Task: estimate the PBEsol result for the (100) Ag2ZnIn surface (space group I4/mmm) (4.1 Å film).
Answer: work function 4.05 eV

Task: estimate the r2SCAN+SOC result for La3ZnAl3Si2 (space group P-62m) (remark: doubtful: it includes the strain energy of another functional's geometry).
Answer: energy of formation -0.58 eV/atom

Q: What does PBEsol give for Zr_{V} in VSi2 (space group P3212) (1 in 9)?
A: The substitution energy is 0.54 eV.

Task: estimate the PBEsol+D3(BJ) result for Se_{As} (site 2 of 4) in Ga8P3As4Sb (space group Pm) (1 in 8) (remark: doubtful: it includes the strain energy of another functional's geometry).
Answer: substitution energy 0.26 eV

Task: estimate the rVV10 result for a 2D form of TaSnSSe3 (space group Pm) (4 layers).
Answer: cleavage energy 0.42 J/m2

Task: estimate the PBEsol result for neutral V_{Sn} in SrPbSn2O6 (space group Imm2) (30-atom cell, from the pure elements).
Answer: defect formation energy 6.47 eV

Q: What does PET-OMat-S (machine-learned potential) give for MgSc2B6 (space group P6/mmm)?
A: The elastic constant C44 is 144.1 GPa, the Poisson's ratio (Hill average) is 0.124, the longitudinal speed of sound in a polycrystal is 10.99 km/s, the transverse speed of sound in a polycrystal is 7.204 km/s and the elastic Debye temperature is 1094 K.

Q: What does vdW-DF3-opt2 give for Sc8Bi3SbS4 (space group Fmm2)?
A: The density of states within about 0.4 eV of the Fermi level is 0.541 states/eV per atom and the energy of mixing from Sc2SbS and Sc2BiS in the Pmmn structure is 1.915 meV/atom.

Q: What does HSE06 give for the (010) TlTaSe3 surface (space group Pnma) (5.4 Å film)?
A: The calculated smallest direct gap is 1.761 eV.

Task: estimate the HSE06 result for neutral V_{O} (next to 3 In and 1 Zn) in Zn2In3AlO8 (space group R-3m) (28-atom cell).
Answer: calculated widest gap near the Fermi level 1.704 eV and calculated gap between filled and empty levels 1.704 eV

Q: What does r²SCAN give for the (11-20) ZnInF6 surface (space group R-3) (7.9 Å film)?
A: The mean distance to the nearest neighbour is 1.909 Å, the distance between the film's outermost nuclei is 8.679 Å and the shortest distance between two atoms is 1.780 Å.

Q: What does MACE-MPA-0 (machine-learned potential) give for neutral Zr_{In} in Heusler ZrAu2In (32-atom cell, from the pure elements)?
A: The defect formation energy is 0.22 eV.

Task: estimate the r²SCAN result for the (001) Mn3Ni2 surface (space group P4/mmm) (7.6 Å film).
Answer: mean distance to the nearest neighbour 2.472 Å, distance between the film's outermost nuclei 6.088 Å and shortest distance between two atoms 2.414 Å

Task: estimate the BEEF-vdW result for Ru3Co2Ni2 (space group Cm).
Answer: density of states within about 0.2 eV of the Fermi level 1.347 states/eV per atom, spin polarisation near the Fermi level -13.05 % and largest spin moment on one atom 1.093 μB

Q: What does PBEsol give for the (100) MgYSc surface (space group P4/nmm) (8.4 Å film)?
A: The work function is 3.21 eV.

Task: estimate the r²SCAN result for CsLiCuAgBr4 (space group C2).
Answer: mean electron mass 0.56 m_e

Task: estimate the PBEsol result for SrPd3Ga (space group P4/nmm).
Answer: reflectance at 589 nm 58.70 %, refractive index at 589 nm 2.039, refractive index at 193 nm 1.069 and extinction coefficient at 193 nm 1.099

Q: What does r²SCAN give for the (100) Al2SSe2 surface (space group Imm2) (11.4 Å film)?
A: The surface energy is 0.49 J/m2.

Q: What does MS-PBEl give for the (11-20) Ba3As surface (space group R-3m) (6.9 Å film)?
A: The work function is 2.24 eV.

Task: estimate the r2SCAN+SOC result for neutral In_{Ga} in Zr2InGa2 (space group P4/mbm) (30-atom cell).
Answer: density of states within about 0.4 eV of the Fermi level 0.441 states/eV per atom

Task: estimate the HSE06 result for ZnIn2SiN4 (space group I-42m).
Answer: lattice constant a 6.673 Å, lattice constant b 6.673 Å, lattice constant c 9.138 Å, density 6.188 g/cm³, mean distance to the nearest neighbour 1.896 Å and mean distance from In to its 4 nearest neighbours 2.130 Å

Q: What does r²SCAN give for the (100) K2CdSbH surface (space group P21/m) (14.1 Å film)?
A: The ionization energy is 2.04 eV.

Q: What does HSE06 give for neutral Ti_{Nb} (site 2 of 5) in TiNb14Al (space group P4/mmm) (32-atom cell)?
A: The density of states within about 0.4 eV of the Fermi level is 1.005 states/eV per atom.

Q: What does PBEsol+DMFT give for Ti2MnS6 (space group C2/m)?
A: The calculated band gap is 0.00 eV.

Q: What does HSE06 give for Ca_{In} (10-fold site) in TlSe-type InTe (1 in 16) (remark: doubtful: the cell's symmetry or starting geometry may have kept it from a lower structure)?
A: The substitution energy is -2.00 eV.

Q: What does PET-OMat-S (machine-learned potential) give for Ti_{Al} in AlB2 (space group P6/mmm) (1 in 24)?
A: The substitution energy is -2.76 eV.

Q: What does r2SCAN+SOC give for neutral V_{La} (12-fold site) in La2Zn2Al3 (space group P21/m) (28-atom cell, from the pure elements)?
A: The defect formation energy is 4.04 eV.

Task: estimate the PBEsol result for the (101) BaScAs surface (space group P4/nmm) (11.9 Å film).
Answer: surface energy 0.89 J/m2

Task: estimate the r²SCAN result for the (100) WFePt2 surface (space group I4/mmm) (7.5 Å film).
Answer: density of states within about 0.2 eV of the Fermi level 0.609 states/eV per atom, spin polarisation near the Fermi level -24.95 % and largest spin moment on one atom 3.010 μB

Task: estimate the PBEsol result for Br_{S} in ordered BeS0.5Se0.5 (space group I-42d) (1 in 8).
Answer: calculated widest gap near the Fermi level 2.251 eV and calculated gap between filled and empty levels 0.000 eV

Task: estimate the PBEsol result for Zn2BiSbN4 (space group Pmn21) (remark: doubtful).
Answer: hole mass (harmonic mean over directions) 0.969 m_e

Task: estimate the MACE-MPA-0 (machine-learned potential) result for a neutral Si-on-Mo antisite in VW2MoSi8 (space group P4/mmm) (48-atom cell, from the pure elements).
Answer: defect formation energy 4.78 eV